DFT results

[r2SCAN] Li2WO4-IV (C2/c): density = 6.04 g/cm³, energy above competing phases = 7 meV/atom, cohesive energy = 5.63 eV/atom
[r2SCAN] PbEuTi2O6 (Cmmm): density = 7.61 g/cm³, energy above competing phases = 18 meV/atom, cohesive energy = 6.13 eV/atom, states at Fermi level = 0.31 per eV per atom